Computed values

With r²SCAN+rVV10 and r²SCAN, we obtain for TeSe$_3$O [P1] (remark: signs depend on the cell's orientation) a piezoelectric matrix element e$_{21}$ (stress-charge form) of -0.14 C/m2, a piezoelectric matrix element e$_{22}$ (stress-charge form) of 0.94 C/m2, a piezoelectric matrix element e$_{23}$ (stress-charge form) of 0.80 C/m2, a piezoelectric matrix element e$_{24}$ (stress-charge form) of 0.25 C/m2, a piezoelectric matrix element e$_{25}$ (stress-charge form) of -0.09 C/m2 and a piezoelectric matrix element e$_{26}$ (stress-charge form) of 0.20 C/m2.
Calculations on SbB2O4F [P32] with r²SCAN (remark: signs depend on the cell's orientation) yield a piezoelectric matrix element e$_{11}$ (stress-charge form) of -0.24 C/m2, a piezoelectric matrix element e$_{14}$ (stress-charge form) of -0.12 C/m2, a piezoelectric matrix element e$_{15}$ (stress-charge form) of 0.74 C/m2, a piezoelectric matrix element e$_{22}$ (stress-charge form) of -0.37 C/m2, a piezoelectric matrix element e$_{31}$ (stress-charge form) of 0.48 C/m2 and a piezoelectric matrix element e$_{33}$ (stress-charge form) of 1.03 C/m2.